Relaxed structures from a DFT study of Se on Si's site at the 90° Shockley partial in Si (Fd-3m)

They can include metastable forms and reference structures, such as a clean host or a free molecule. Learned potentials proposed many of the starting structures, and made any amorphous part.

The defect in the dipole's cell (SeSi575, charge +1, net moment 1 μB), relaxed in r2SCAN:
576
Lattice="18.8433 -18.9121 -0.0004 21.0148 18.9121 -0.0003 0 0 15.3992" pbc="T T T"
Si 16.461 -12.985 0.043
Si 23.085 -12.989 0.045
Si 18.675 -12.199 0.038
Si 25.258 -12.154 0.039
Si 11.931 -9.846 0.029
Si 9.705 -5.787 0.046
Si 30.757 3.381 0.049
Si 30.728 5.798 0.035
Si 32.958 6.668 0.042
Si 26.257 9.055 0.002
Si 28.495 9.856 0.031
Si 15.173 12.17 0.03
Si 21.756 12.211 0.036
Si 17.346 13.002 0.036
Si 23.971 12.998 0.046
Si 21.011 -16.15 0.098
Si 16.563 -15.344 0.082
Si 7.475 -6.656 0.05
Si 9.694 -3.371 0.067
Si 31.823 -2.889 0.073
Si 5.069 -2.748 0.106
Si 35.367 2.764 0.09
Si 8.647 2.899 0.129
Si 4.343 3.57 0.1
Si 17.251 15.354 0.083
Si 23.873 15.358 0.088
Si 19.426 16.164 0.09
Si 31.619 -0.583 0.238
Si 37.962 -0.389 0.175
Si 2.486 0.405 0.186
Si 35.709 0.409 0.218
Si 4.741 -0.392 0.257
Si 9.09 0.62 0.532
Si 11.359 0.631 1.425
Se 28.925 -0.585 1.721
Si 15.739 -0.394 1.693
Si 24.645 0.412 1.719
Si 26.373 -3.597 1.833
Si 13.145 -3.472 1.824
Si 19.888 -3.543 1.833
Si 28.595 -2.973 1.836
Si 15.444 -2.74 1.821
Si 22.123 -2.737 1.828
Si 22.388 -0.387 1.767
Si 18 0.397 1.759
Si 18.281 2.746 1.819
Si 24.959 2.754 1.833
Si 11.775 2.912 1.785
Si 27.258 3.486 1.84
Si 13.989 3.599 1.804
Si 20.516 3.552 1.833
Si 14.052 5.938 1.844
Si 15.293 -9.838 1.927
Si 21.943 -9.845 1.92
Si 28.519 -9.795 1.869
Si 17.524 -9.055 1.917
Si 24.14 -9.04 1.912
Si 30.737 -6.783 1.866
Si 17.553 -6.692 1.877
Si 24.15 -6.697 1.876
Si 13.083 -5.853 1.879
Si 19.786 -5.902 1.871
Si 26.36 -5.938 1.859
Si 20.628 5.911 1.87
Si 27.339 5.867 1.888
Si 16.258 6.705 1.866
Si 22.861 6.702 1.88
Si 9.685 6.801 1.862
Si 16.282 9.049 1.905
Si 22.898 9.064 1.918
Si 11.902 9.812 1.867
Si 25.13 9.846 1.93
Si 18.478 9.855 1.915
Si 17.699 -16.141 2.016
Si 19.895 -15.348 2.014
Si 13.093 -13.015 1.974
Si 19.787 -12.993 1.969
Si 15.32 -12.208 1.963
Si 21.985 -12.199 1.964
Si 10.814 -9.026 1.956
Si 10.826 -6.62 1.959
Si 32.914 -5.975 1.956
Si 6.319 -5.887 1.98
Si 32.86 -3.642 2.018
Si 6.246 -3.514 2.018
Si 34.99 -2.755 2.012
Si 8.466 -2.648 2.028
Si 31.962 2.667 2.008
Si 5.44 2.769 2.035
Si 34.187 3.526 2.005
Si 7.568 3.662 2.041
Si 7.508 5.994 1.969
Si 29.6 6.624 1.952
Si 29.611 9.031 1.955
Si 18.443 12.209 1.956
Si 25.108 12.217 1.965
Si 20.641 13.003 1.966
Si 20.537 15.359 2.009
Si 22.734 16.152 2.019
Si 1.417 -0.4 2.104
Si 34.586 -0.413 2.136
Si 39.025 0.412 2.096
Si 5.808 0.422 2.206
Si 32.277 0.317 2.278
Si 8.087 -0.31 2.391
Si 12.373 -0.303 3.42
Si 14.665 0.408 3.594
Si 12.023 -2.645 3.741
Si 19.069 -0.4 3.692
Si 25.578 -0.416 3.679
Si 27.794 0.339 3.668
Si 21.321 0.411 3.703
Si 14.995 2.752 3.721
Si 17.217 3.541 3.747
Si 10.774 3.761 3.735
Si 18.633 -9.845 3.848
Si 25.222 -9.826 3.842
Si 14.166 -9.05 3.848
Si 20.847 -9.054 3.84
Si 27.419 -9.053 3.798
Si 14.193 -6.669 3.808
Si 20.869 -6.698 3.803
Si 27.417 -6.733 3.787
Si 29.635 -6.058 3.777
Si 16.447 -5.903 3.797
Si 23.082 -5.899 3.799
Si 29.652 -3.747 3.782
Si 16.544 -3.539 3.753
Si 23.163 -3.546 3.765
Si 18.804 -2.751 3.755
Si 25.378 -2.765 3.764
Si 28.368 2.663 3.762
Si 21.599 2.761 3.757
Si 23.859 3.552 3.764
Si 17.323 5.897 3.786
Si 23.967 5.914 3.802
Si 10.779 6.066 3.775
Si 12.998 6.743 3.774
Si 19.537 6.701 3.799
Si 26.222 6.677 3.816
Si 13.001 9.064 3.794
Si 19.571 9.059 3.836
Si 15.198 9.839 3.832
Si 21.786 9.851 3.847
Si 21.009 -16.152 3.947
Si 16.556 -15.35 3.932
Si 16.454 -12.99 3.893
Si 23.083 -12.992 3.895
Si 18.67 -12.204 3.887
Si 25.255 -12.159 3.888
Si 11.926 -9.853 3.879
Si 7.476 -6.657 3.899
Si 9.705 -5.788 3.895
Si 9.695 -3.371 3.916
Si 35.358 2.758 3.941
Si 30.724 3.365 3.907
Si 4.342 3.568 3.95
Si 30.711 5.788 3.891
Si 32.946 6.658 3.895
Si 26.255 9.058 3.852
Si 28.495 9.855 3.88
Si 15.168 12.174 3.876
Si 21.755 12.211 3.885
Si 17.342 13.005 3.884
Si 23.971 12.997 3.896
Si 17.243 15.358 3.933
Si 23.873 15.357 3.937
Si 19.42 16.163 3.938
Si 31.777 -2.872 3.953
Si 5.069 -2.749 3.955
Si 37.93 -0.395 4.01
Si 2.486 0.403 4.035
Si 8.648 2.899 3.978
Si 4.742 -0.393 4.107
Si 35.658 0.398 4.054
Si 31.297 -0.595 4.305
Si 9.094 0.621 4.38
Si 29.053 -0.632 5.332
Si 11.361 0.631 5.274
Si 15.739 -0.394 5.546
Si 22.355 -0.387 5.645
Si 18 0.397 5.614
Si 24.591 0.42 5.627
Si 11.776 2.913 5.635
Si 28.519 -9.797 5.72
Si 30.736 -6.783 5.716
Si 17.551 -6.694 5.728
Si 24.154 -6.7 5.726
Si 13.082 -5.853 5.729
Si 19.782 -5.904 5.724
Si 26.36 -5.934 5.708
Si 26.414 -3.598 5.683
Si 13.145 -3.472 5.674
Si 19.882 -3.545 5.688
Si 28.627 -2.91 5.674
Si 15.444 -2.739 5.673
Si 22.113 -2.739 5.689
Si 18.281 2.745 5.67
Si 24.949 2.758 5.691
Si 27.252 3.487 5.702
Si 13.99 3.6 5.654
Si 20.516 3.552 5.686
Si 14.052 5.938 5.694
Si 20.628 5.911 5.72
Si 27.333 5.868 5.738
Si 16.258 6.706 5.715
Si 22.861 6.702 5.732
Si 9.686 6.799 5.712
Si 11.901 9.811 5.716
Si 13.091 -13.017 5.824
Si 19.785 -12.995 5.818
Si 15.318 -12.209 5.812
Si 21.983 -12.201 5.813
Si 15.291 -9.839 5.777
Si 21.942 -9.847 5.77
Si 17.522 -9.056 5.768
Si 10.813 -9.026 5.806
Si 24.138 -9.042 5.763
Si 10.825 -6.621 5.808
Si 32.915 -5.977 5.805
Si 6.32 -5.888 5.829
Si 7.508 5.993 5.819
Si 29.594 6.626 5.807
Si 29.609 9.032 5.806
Si 16.281 9.05 5.752
Si 22.898 9.064 5.768
Si 25.13 9.846 5.781
Si 18.477 9.855 5.764
Si 18.442 12.21 5.803
Si 25.109 12.217 5.815
Si 20.64 13.003 5.814
Si 17.696 -16.143 5.863
Si 19.893 -15.35 5.863
Si 32.856 -3.644 5.868
Si 6.247 -3.515 5.866
Si 34.987 -2.758 5.867
Si 8.467 -2.649 5.877
Si 1.407 -0.402 5.946
Si 39.007 0.408 5.932
Si 31.957 2.659 5.865
Si 5.441 2.769 5.884
Si 34.18 3.524 5.854
Si 7.569 3.661 5.89
Si 20.536 15.359 5.856
Si 22.734 16.151 5.867
Si 34.609 -0.413 6.014
Si 5.814 0.422 6.052
Si 8.091 -0.311 6.238
Si 32.321 0.316 6.178
Si 12.372 -0.302 7.271
Si 28.032 0.32 7.323
Si 14.665 0.409 7.446
Si 25.738 -0.399 7.478
Si 27.42 -9.053 7.648
Si 27.422 -6.734 7.634
Si 29.64 -6.058 7.633
Si 16.447 -5.901 7.648
Si 23.092 -5.889 7.646
Si 29.651 -3.755 7.609
Si 16.543 -3.539 7.606
Si 23.19 -3.534 7.611
Si 18.802 -2.751 7.61
Si 25.41 -2.741 7.595
Si 12.023 -2.644 7.591
Si 19.061 -0.399 7.555
Si 21.308 0.414 7.574
Si 28.398 2.66 7.606
Si 14.994 2.753 7.573
Si 21.598 2.763 7.612
Si 17.217 3.541 7.598
Si 23.858 3.556 7.623
Si 10.773 3.76 7.586
Si 17.323 5.897 7.635
Si 10.779 6.065 7.625
Si 12.997 6.744 7.623
Si 19.537 6.7 7.649
Si 13.001 9.065 7.644
Si 16.457 -12.988 7.742
Si 23.084 -12.992 7.744
Si 18.672 -12.201 7.737
Si 25.256 -12.159 7.738
Si 11.929 -9.847 7.729
Si 18.636 -9.842 7.697
Si 25.224 -9.826 7.691
Si 14.168 -9.047 7.698
Si 20.851 -9.05 7.69
Si 7.475 -6.656 7.749
Si 14.194 -6.666 7.659
Si 20.878 -6.692 7.652
Si 9.705 -5.787 7.745
Si 30.72 5.799 7.742
Si 23.966 5.916 7.656
Si 26.222 6.676 7.67
Si 32.951 6.666 7.744
Si 19.572 9.058 7.684
Si 26.255 9.057 7.703
Si 15.198 9.837 7.681
Si 21.787 9.85 7.697
Si 28.494 9.857 7.731
Si 15.17 12.171 7.723
Si 21.757 12.21 7.733
Si 17.344 13.002 7.734
Si 23.972 12.995 7.745
Si 21.011 -16.152 7.794
Si 16.559 -15.347 7.78
Si 9.695 -3.371 7.766
Si 31.778 -2.887 7.809
Si 5.071 -2.749 7.802
Si 35.362 2.76 7.789
Si 8.647 2.899 7.828
Si 30.731 3.384 7.757
Si 4.343 3.568 7.798
Si 17.247 15.354 7.782
Si 23.875 15.355 7.784
Si 19.423 16.162 7.788
Si 4.746 -0.393 7.948
Si 37.948 -0.393 7.866
Si 2.492 0.404 7.871
Si 35.687 0.403 7.913
Si 31.331 -0.609 8.188
Si 9.091 0.62 8.231
Si 11.358 0.631 9.125
Si 29.081 -0.617 9.166
Si 15.736 -0.393 9.4
Si 24.683 0.406 9.432
Si 26.432 -3.586 9.52
Si 13.144 -3.471 9.525
Si 19.894 -3.54 9.536
Si 28.647 -2.897 9.503
Si 15.443 -2.739 9.524
Si 22.13 -2.734 9.532
Si 22.416 -0.386 9.477
Si 17.996 0.399 9.471
Si 18.28 2.747 9.522
Si 24.974 2.752 9.534
Si 11.774 2.913 9.485
Si 27.275 3.483 9.541
Si 13.987 3.603 9.505
Si 20.516 3.554 9.54
Si 14.05 5.942 9.546
Si 15.295 -9.835 9.627
Si 21.947 -9.843 9.619
Si 28.52 -9.797 9.57
Si 17.526 -9.052 9.617
Si 24.142 -9.037 9.611
Si 30.74 -6.786 9.568
Si 17.556 -6.69 9.578
Si 24.162 -6.694 9.574
Si 13.083 -5.852 9.579
Si 19.789 -5.899 9.572
Si 26.367 -5.924 9.553
Si 20.628 5.912 9.573
Si 27.342 5.863 9.588
Si 16.258 6.704 9.564
Si 22.861 6.703 9.586
Si 9.685 6.799 9.563
Si 16.282 9.047 9.6
Si 22.898 9.065 9.62
Si 11.903 9.811 9.57
Si 25.131 9.843 9.634
Si 18.478 9.853 9.613
Si 17.705 -16.138 9.709
Si 19.9 -15.346 9.711
Si 13.096 -13.011 9.673
Si 19.79 -12.99 9.667
Si 15.323 -12.205 9.661
Si 21.987 -12.197 9.662
Si 10.815 -9.023 9.655
Si 10.826 -6.618 9.659
Si 32.921 -5.984 9.655
Si 6.319 -5.887 9.68
Si 32.87 -3.654 9.714
Si 6.246 -3.514 9.717
Si 34.998 -2.759 9.717
Si 8.466 -2.648 9.727
Si 31.969 2.664 9.709
Si 5.439 2.768 9.734
Si 34.19 3.53 9.702
Si 7.567 3.661 9.74
Si 7.507 5.993 9.669
Si 29.598 6.633 9.655
Si 29.611 9.036 9.656
Si 18.446 12.206 9.651
Si 25.108 12.215 9.667
Si 20.644 13.001 9.662
Si 20.543 15.356 9.702
Si 22.739 16.15 9.715
Si 1.433 -0.4 9.788
Si 39.051 0.416 9.767
Si 34.64 -0.411 9.866
Si 5.806 0.421 9.903
Si 32.358 0.324 10.033
Si 8.085 -0.311 10.089
Si 12.368 -0.302 11.121
Si 28.081 0.313 11.196
Si 25.777 -0.397 11.329
Si 14.659 0.409 11.296
Si 29.66 -3.74 11.448
Si 25.424 -2.736 11.436
Si 12.021 -2.645 11.441
Si 19.085 -0.398 11.397
Si 21.346 0.409 11.408
Si 14.993 2.753 11.422
Si 17.215 3.543 11.448
Si 10.772 3.761 11.436
Si 18.641 -9.837 11.547
Si 25.226 -9.823 11.54
Si 14.171 -9.044 11.547
Si 20.855 -9.045 11.539
Si 27.422 -9.047 11.496
Si 14.196 -6.664 11.508
Si 20.883 -6.687 11.501
Si 27.426 -6.727 11.48
Si 29.644 -6.045 11.481
Si 16.451 -5.899 11.497
Si 23.098 -5.884 11.493
Si 16.547 -3.536 11.454
Si 23.201 -3.528 11.457
Si 18.809 -2.748 11.455
Si 28.414 2.658 11.455
Si 21.609 2.761 11.459
Si 23.872 3.547 11.465
Si 17.321 5.9 11.487
Si 23.972 5.91 11.504
Si 10.778 6.066 11.476
Si 12.995 6.749 11.478
Si 19.536 6.702 11.5
Si 26.229 6.665 11.522
Si 12.998 9.072 11.501
Si 19.571 9.06 11.536
Si 15.201 9.83 11.53
Si 21.786 9.852 11.548
Si 21.01 -16.151 11.646
Si 16.572 -15.338 11.628
Si 16.466 -12.98 11.59
Si 23.084 -12.99 11.594
Si 18.679 -12.196 11.586
Si 25.256 -12.157 11.588
Si 11.932 -9.843 11.578
Si 7.474 -6.656 11.6
Si 9.704 -5.787 11.595
Si 9.693 -3.371 11.617
Si 35.38 2.769 11.633
Si 30.744 3.393 11.599
Si 4.343 3.569 11.649
Si 30.726 5.805 11.588
Si 32.957 6.672 11.593
Si 26.258 9.05 11.556
Si 28.495 9.857 11.581
Si 15.178 12.16 11.569
Si 21.756 12.212 11.585
Si 17.35 12.996 11.581
Si 23.971 12.997 11.596
Si 17.26 15.346 11.626
Si 23.874 15.358 11.636
Si 19.434 16.16 11.633
Si 31.796 -2.892 11.651
Si 5.069 -2.748 11.654
Si 38.005 -0.39 11.693
Si 2.486 0.404 11.731
Si 35.776 0.421 11.718
Si 8.646 2.899 11.678
Si 4.742 -0.392 11.805
Si 31.386 -0.608 12.028
Si 9.088 0.621 12.081
Si 11.356 0.631 12.975
Si 29.148 -0.616 13.059
Si 15.738 -0.393 13.243
Si 28.65 -2.886 13.347
Si 22.428 -0.387 13.329
Si 18 0.398 13.308
Si 24.703 0.402 13.279
Si 11.774 2.912 13.335
Si 28.52 -9.792 13.42
Si 30.734 -6.762 13.426
Si 17.559 -6.687 13.427
Si 24.164 -6.691 13.422
Si 13.083 -5.852 13.428
Si 19.791 -5.897 13.42
Si 26.371 -5.921 13.4
Si 26.436 -3.582 13.365
Si 13.145 -3.472 13.374
Si 19.896 -3.539 13.383
Si 15.444 -2.739 13.371
Si 22.132 -2.734 13.376
Si 18.282 2.747 13.368
Si 24.977 2.748 13.386
Si 27.284 3.46 13.393
Si 13.987 3.6 13.354
Si 20.518 3.553 13.383
Si 14.051 5.939 13.395
Si 20.629 5.911 13.42
Si 27.347 5.85 13.445
Si 16.257 6.706 13.417
Si 22.862 6.701 13.431
Si 9.686 6.803 13.413
Si 11.898 9.827 13.426
Si 13.109 -12.998 13.521
Si 19.79 -12.99 13.518
Si 15.333 -12.197 13.511
Si 21.987 -12.196 13.513
Si 15.3 -9.829 13.476
Si 21.948 -9.842 13.469
Si 10.815 -9.024 13.505
Si 17.53 -9.048 13.467
Si 24.144 -9.035 13.461
Si 10.826 -6.619 13.508
Si 32.929 -5.997 13.499
Si 6.319 -5.887 13.53
Si 32.885 -3.674 13.547
Si 31.997 2.688 13.542
Si 34.21 3.548 13.549
Si 7.508 5.995 13.519
Si 29.602 6.629 13.504
Si 16.282 9.05 13.455
Si 29.611 9.035 13.506
Si 22.898 9.064 13.468
Si 25.131 9.845 13.481
Si 18.478 9.854 13.465
Si 18.445 12.208 13.505
Si 25.108 12.217 13.516
Si 20.642 13.004 13.515
Si 17.701 -16.139 13.564
Si 19.898 -15.346 13.563
Si 6.245 -3.514 13.568
Si 35.012 -2.766 13.555
Si 8.465 -2.648 13.578
Si 39.029 0.413 13.639
Si 5.44 2.77 13.585
Si 7.567 3.663 13.591
Si 20.54 15.36 13.558
Si 22.737 16.153 13.568
Si 1.419 -0.398 13.652
Si 34.764 -0.405 13.654
Si 32.548 0.378 13.75
Si 5.806 0.422 13.755
Si 8.085 -0.31 13.94
Si 12.371 -0.303 14.969
Si 28.067 0.324 15.033
Si 14.664 0.408 15.143
Si 19.073 -0.399 15.239
Si 25.763 -0.411 15.199
Si 21.327 0.411 15.244
Si 27.425 -9.04 15.347
Si 27.426 -6.716 15.331
Si 29.639 -6.012 15.349
Si 16.449 -5.9 15.346
Si 23.095 -5.888 15.342
Si 29.663 -3.686 15.301
Si 16.546 -3.538 15.302
Si 23.189 -3.532 15.306
Si 18.806 -2.75 15.302
Si 25.415 -2.749 15.28
Si 12.022 -2.645 15.291
Si 28.427 2.664 15.333
Si 14.995 2.752 15.27
Si 21.602 2.761 15.304
Si 17.217 3.541 15.296
Si 23.864 3.55 15.308
Si 10.772 3.761 15.286
Si 17.322 5.898 15.336
Si 10.779 6.066 15.325
Si 12.997 6.744 15.324
Si 19.537 6.701 15.348
Si 13.001 9.066 15.344
Si 18.638 -9.839 15.397
Si 25.227 -9.818 15.39
Si 14.17 -9.046 15.397
Si 20.853 -9.048 15.389
Si 14.195 -6.665 15.358
Si 20.88 -6.69 15.35
Si 23.969 5.912 15.351
Si 26.225 6.672 15.365
Si 19.571 9.059 15.386
Si 15.199 9.836 15.385
Si 21.786 9.851 15.397
